{"formula": "HfSeTe", "sg": "P3m1", "case": "2D sheet, 1 layer thick", "xc": "rev-vdW-DF2", "E_vac − EF [eV]": 4.9}
{"formula": "WMoS2Te2", "sg": "P3m1", "case": "As substituting for S (next to 3 W), 25% As", "xc": "r2SCAN+rVV10", "remark": "doubtful: the moment doesn't fit the electron count, so bands are partly filled on this k-mesh", "total spin magnetic moment of the cell [Bohr magnetons]": 0.635, "maximum site-projected spin moment [Bohr magnetons]": 0.242}